thermal ALD of Rh on Rh(211) from Rh(acac)3, then NH3, doses: 10 Pa for 2 s then 100 Pa for 10 s, with 5 s purges, acac: acetylacetonate by a mean-field microkinetic model on rev-vdW-DF2 (worse than guessing on published processes) (remark: this model missed its lab check; every site acts as a step edge in the model; the model has no sink for the precursor's carbon, so any that stays limits growth; saturation is unsure, as dense layers rebuild the surface; self-limited growth) => net Rh growth per cycle (400 °C) 0.62 atoms/nm²